Calculated properties

r2SCAN run on zinc blende GeSi [No. 216], Re at the Si position, an ordered alloy, net spin 2 μB at charge +1 and 1 μB at charge 0 (remark: one charge would lose its carrier to a band; this method missed its lab check) finished: transition level above valence band (+1/0) = -0.09 eV, transition level below conduction band (+1/0) = 0.87 eV
HSE06 on r2SCAN geometries run on amorphous InGaZnO4 of low density (4.75 g/cm³), O atom (neighbours Ga at 1.86 Å (which has 4 O), Ga at 1.88 Å (3 O), In at 2.15 Å (5 O); 2.36 Å from the defect) at an O vacancy (charge +1; the missing O was bonded to 2 In and 1 Ga; nearest metals Ga at 1.7 Å, In at 2.3 Å, In at 2.3 Å, Ga at 3.3 Å and Zn at 3.3 Å) (remark: not checked against measurements; a learned potential made the glass; this form is never the stable one in HSE06) finished: isotropic ¹⁷O hyperfine coupling = -134 MHz, principal ¹⁷O hyperfine value (smallest in size) = -126 MHz, principal ¹⁷O hyperfine value (middle in size) = -128 MHz, principal ¹⁷O hyperfine value (largest in size) = -149 MHz
r2SCAN run on amorphous indium-zinc oxide (1:5 In:Zn), Zn atom (neighbours O at 1.93, 1.93, 2.03 and 2.04 Å; nearest metal Zn at 2.82 Å; 4.08 Å from the defect) at an O vacancy holding two H (charge +1; as two H on metals; the missing O was bonded to 4 Zn; nearest metals Zn at 1.8 Å, Zn at 1.9 Å, Zn at 2.3 Å, Zn at 2.4 Å and Zn at 3.1 Å) (remark: a learned potential made the glass; the structure isn't a minimum in HSE06; this form is never the stable one in HSE06) finished: net s spin on the atom (in its PAW sphere) = -0.002 electrons, net p spin on the atom (in its PAW sphere) = 0.003 electrons, net d spin on the atom (in its PAW sphere) = 0.014 electrons
harmonic transition-state theory on optB88-vdW//rev-vdW-DF2 run on reaction Rh(EtCp)(CO)2* → Rh(cyclo[C(CHCH3)CHCHCHCH])(CO)2* + H* on Rh(111) (remark: the same calculation in rev-vdW-DF2 missed its lab check on barriers; a ligand is bound by another atom than usual; it probably has a faster way to split) finished: log10 of the backward rate constant in s⁻¹ (300 °C, per site at unit coverages) = 3.8
r2SCAN+rVV10 run on a free-standing (-111) film of 2 cation layers cut from monoclinic (P21/c) HfO2, bare (remark: this method missed its lab check) finished: change from the bulk in the spacing between cation layers 1 and 2 (counted from the surface, mean of both faces) = 0.8 %
r2SCAN+rVV10 run on Cu2O(100) surface bearing 5.6 bridging OH groups per nm², representing the native oxide of copper, reaction Ru(acac)2(CO)2 → Ru(acac)2(CO)* + CO (Ru(acac)2(CO)2 = bis(acetylacetonato)dicarbonylruthenium), 1.43 nm² cell (remark: not checked against measurements) finished: reaction energy (from the separated reactants to the adsorbed products) = -0.04 eV, reaction energy (from the separated reactants to the separated products) = 0.14 eV, desorption energy of the gaseous product = 0.18 eV
ωB97M-V//ωB97X-D3(BJ) run on gaseous SnCl(NEtMe), name: chloro(ethylmethylamido)tin (remark: not checked against measurements) finished: adiabatic ionization energy = 7.76 eV
rev-vdW-DF2 run on one chromium atom on an unsupported 1H-TaS2 monolayer with a pair of sulfur vacancies stacked directly above one another in the two faces, where it lands finished: Bader charge of Cr = 0.60 e, Hirshfeld moment of Cr = 3.35 μB, net spin moment = 2.12 μB, shortest Cr-S distance = 2.32 Å, shortest Cr-Ta distance = 2.69 Å
LAK on r2SCAN geometries run on non-crystalline Ga2O3, O atom (bonded to 3 Ga; 2.55 Å from the defect) at interstitial H (charge -1; as H on metal; nearest metals Ga at 1.6 Å, Ga at 1.7 Å, Ga at 2.5 Å, Ga at 2.6 Å and Ga at 3.2 Å) (remark: such values missed their lab check; a learned potential made the glass; usually not the lowest form at this charge) finished: quadrupole coupling C_Q of ¹⁷O = 5.97 MHz
rev-vdW-DF2 run on the reaction SiClF2* → SiClF* + F* on Si-terminated NiSi2(111) (remark: this method missed its lab check) finished: activation barrier from the adsorbed reactant = 1.00 eV
PBE0-D3(BJ)//ωB97X-D3(BJ) run on gaseous MnCl(CO)2, name: dicarbonylchloromanganese (remark: not checked against measurements; a ground state's spin is unsure) finished: adiabatic electron affinity = 1.76 eV, anion vertical detachment energy = 2.25 eV
DD-r2SCAN run on 4H-SiC [P63mc], Ca on Si's site, on the quasi-cubic site of Si, net spin 1 μB at charge +1 and 2 μB at charge 0 (remark: the spin is unsure; may be a broken-symmetry spin state; such values missed their lab check) finished: emission width at 0 K (electron capture at charge +1) = 0.27 eV
r2SCAN-D4//ωB97X-D3(BJ) run on gaseous SiH2Cl2, name: dichlorosilane (DCS) (remark: this method's mean absolute error is over its lab check's limit) finished: vertical ionization energy = 11.05 eV, adiabatic electron affinity = 0.48 eV
LAK + Boltzmann transport with a constant relaxation time run on LaOs4Sb12 [No. 204], r2SCAN structure (remark: the same calculation in r2SCAN missed its lab check on Hall coefficients for a constant mean free path) finished: ordinary weak-field Hall coefficient at 295 K (negative if electron-like) = 27.4 ×10⁻¹⁰ m³/C
PBEsol + Boltzmann transport with electron-phonon scattering run on CsCl-type HgLi [No. 221] (remark: the same calculation in r2SCAN missed its lab check on Hall coefficients for a constant mean free path) finished: ordinary weak-field Hall coefficient at 295 K (negative if electron-like) = -0.982 ×10⁻¹⁰ m³/C, phonon-limited Hall mobility at 295 K = 11 cm²/(V s)
LAK run on N_O substitution in the W(110)/amorphous SiO2/W(110) sandwich containing 1.8 extra O per nm², 9.2 Å from the electrode's outer plane at interface 1, in the amorphous SiO2, at a site bonded to 2 Si, 8.8×10¹³ per cm² (remark: one site in one model) finished: charge state at the electrode's Fermi level = -1 e
r2SCAN-D4//ωB97X-D3(BJ) run on gaseous SiFBrI2, name: bromofluorodiiodosilane (remark: not checked against measurements) finished: vertical electron affinity = 0.39 eV, adiabatic electron affinity = 1.69 eV, anion vertical detachment energy = 2.77 eV
rev-vdW-DF2 run on reaction IrH(PF3)4(g) → 1/3 Ir2P(s) + 1/3 Ir(s) + 11/3 PF3(g) + HF(g) (remark: this method missed its lab check, putting depositions too far uphill) finished: electronic reaction energy = 2.05 eV, reaction free energy with each gas at 1 bar (200 °C) = -0.89 eV, reaction free energy with each gas at 1 bar (300 °C) = -1.46 eV, reaction free energy with each gas at 1 bar (400 °C) = -2.01 eV
rev-vdW-DF2 run on Mo(cyclo[CCHCHCHCH]) adsorbed on Mo(321) (remark: this method missed its lab check) finished: formation energy (against Mo(s), CH4(g) and H2(g)) = 4.02 eV
r2SCAN+rVV10 run on polar orthorhombic (Pca21) HfO2 with 12.5% Ce on the cation sites, the dopants filling adjacent cation planes in turn, normal to the a axis, stress-free, Hf28Ce4O64 cell, single domain, axis 1 the long one and 3 along the polarization as counted from fluorite (remark: not checked against measurements) finished: piezoelectric constant e33 = -1.80 C/m², piezoelectric constant e31 = -1.58 C/m², piezoelectric constant e32 = -1.66 C/m², piezoelectric constant e15 = -0.20 C/m², piezoelectric constant e24 = 0.64 C/m²
r2SCAN+rVV10 run on clean Ru(0001) surface, inhibitor layer of 1,2,4-triazole (bound by triazole → C2H3N3*), 1.57 nm² cell, 0.6 molecules per nm² finished: work function = 4.50 eV
B3LYP-D4/C-PCM run on the third transition state in the aqueous cleavage of the Si-N bond of Si(NHSiH3)2(OH)-NHSiH3 (a cluster model of silicon nitride) by HF with H3O⁺, 3 further explicit waters, etchant at 1 mol/L, its parts already together, associative path; at this point: Si-N breaks finished: Si-N distance (bond to the leaving group) = 2.648 Å, magnitude of the imaginary frequency = 88 cm-1
r2SCAN run on amorphous 1:3:2 indium-gallium-zinc oxide, Zn atom (bonded to 5 O at 2.01 to 2.25 Å), defect-free, quenched sample 4 (remark: such values missed their lab check; a learned potential made the glass; the sign means little, as η is near 1) finished: quadrupole coupling C_Q of ⁶⁷Zn = 20.2 MHz, field-gradient asymmetry η = 0.98
r2SCAN on HSE06 geometries run on β-Si3N4 [P63/m], O on N's site next to a vacancy of N, charge +1, spin 1/2, on the N site with 3 Si at a mean 1.73 Å and the N site with 3 Si at a mean 1.74 Å, about Cs symmetry, nucleus: Si with 3 N at 1.72 to 1.75 Å, 2.71 Å from the atom with the most spin (remark: this charge is never the stable one) finished: net spin on the atom (in its Voronoi cell) = 0.167 electrons
r2SCAN run on wurtzite GaN [P63mc], Mn on Ga's site next to a vacancy of Ga, net spin 4 μB at charge +1 and 5 μB at charge 0 (remark: the spin is unsure; this method missed its lab check) finished: transition level above valence band (+1/0) = 0.98 eV, transition level below conduction band (+1/0) = 1.39 eV
LC-ωPBE-D3(BJ)/SMD//B3LYP-D4 with no outer waters run on aqueous-phase ligand exchange equilibrium [In(H2O)6]³⁺ + C2H3N ⇄ [In(C2H3N)(H2O)5]³⁺ + H2O, ligand, in any protonation state: acetonitrile (remark: the same calculation in ωB97M-V/SMD missed its lab check; the method's mean absolute error on like measurements is 8.8 log units) finished: log10 of the binding constant at 25 °C = -0.6
scalar-relativistic CCSD(T) run on pair of neutral Sc and In atoms in vacuum, lowest electronic state found, relative to the separate atoms (remark: not checked against measurements) finished: interaction energy (1.3 Å apart) = 48.48 eV, interaction energy (1.4 Å apart) = 33.52 eV, interaction energy (1.5 Å apart) = 23.03 eV, interaction energy (1.6 Å apart) = 15.89 eV, interaction energy (1.8 Å apart) = 7.534 eV, interaction energy (2.2 Å apart) = 1.195 eV
HSE06 ΔSCF on r2SCAN geometries run on amorphous indium-zinc oxide (2:1 In:Zn), Zn atom (neighbours O at 1.91, 1.91 and 1.93 Å; H at 1.66 Å; nearest metal In at 2.87 Å; 1.66 Å from the defect) at interstitial H (charge -1; as H on metal; nearest metals Zn at 1.7 Å, In at 2.0 Å, Zn at 2.7 Å, In at 2.8 Å and In at 3.2 Å) (remark: not checked against measurements; a learned potential made the glass; usually not the lowest form at this charge; without the cell's charged background, about 0.2 eV higher per unit of positive charge) finished: core-level Zn 2p binding-energy shift (relative to its element's mean in the defect-free film) = -0.31 eV
rev-vdW-DF2 run on 1L-MoS2 on polar 1L-Ga2S3 (α-In2Se3 type), 2×2 on √3×√3 cells, rotated by 30°, the polar layer strained to fit, the polar layer's dipole away from MoS2, which lies on its sixfold side (remark: not checked against measurements) finished: valence band offset (MoS2's edge minus the polar layer's) = 0.879 eV, valence band edge of MoS2 relative to the vacuum below the polar layer = -4.773 eV
optB88-vdW//rev-vdW-DF2 run on SiCl3N(C(CH3)(NCH3))(CH3) adsorbed on Co/Si-terminated CoSi(100) (remark: the same calculation in rev-vdW-DF2 missed its lab check on binding energies; a lower, chelated state may have been missed) finished: harmonic free energy of adsorption at 10 Pa (200 °C) = 0.16 eV, harmonic free energy of adsorption at 10 Pa (300 °C) = 0.47 eV, harmonic free energy of adsorption at 10 Pa (400 °C) = 0.78 eV
DD-RSH-CAM run on HfO4Zr [No. 2], Si at the O position, an ordered alloy, on the 2i site with 1 Hf + 2 Zr + 1 O neighbours at a mean 2.20 Å finished: highest stable charge = 6 e, lowest stable charge = -2 e
PBEsol (partly with r2SCAN force constants) + T-matrix and Boltzmann transport run on wurtzite AlN [P63mc], P on Al's site, charge -2, P relaxed off the site, no free-carrier scattering, 1e20 defects/cm³ (remark: the same calculation in r2SCAN missed its lab check on dopants that give free carriers; the defect's scattering is probably a little low) finished: mean phonon-defect scattering rate (2 THz) = 20 ns⁻¹, mean phonon-defect scattering rate (3 THz) = 230 ns⁻¹, mean phonon-defect scattering rate (4 THz) = 62 ns⁻¹, mean phonon-defect scattering rate (6 THz) = 200 ns⁻¹, mean phonon-defect scattering rate (8 THz) = 200 ns⁻¹, mean phonon-defect scattering rate (12 THz) = 160 ns⁻¹